Calculated properties

compound, space group, functional, formation energy from the elements [eV per atom]
SrAgCl₄, Pmmn, r2SCAN+rVV10, -1.71
K₂CrO₃, C2/c, r2SCAN+U, -2.03